Simulation summary

We ran LAK ΔSCF on r2SCAN geometries on a hydroxyl's O at interstitial H (charge +1) in amorphous In-Zn mixed oxide with a molar In-to-Zn ratio of 1:1 (remark: a learned potential made the glass; some sites aren't minima in HSE06; some sites include a lasting rearrangement of the glass) and found that its 1σ of the O 1s CLS (N = 28 sites) is 0.40 eV.